According to r2SCAN meta-GGA, La5Ga2Ge (I4/mcm) has a magnitude of e²qQ/h at the Ge site of 15.5 MHz and a highest NQR transition frequency for Ge of 2.59 MHz.